Calculated properties

compound, functional, remark, log10(k∞/s⁻¹) at 200 °C, log10(k∞/s⁻¹) at 300 °C
gas-phase reaction ZnMe(OEt) → ZnHMe + MeCHO, transition-state theory on r2SCAN-D4//PBE0-D3(BJ), not checked against measurements, -1.1, 1.5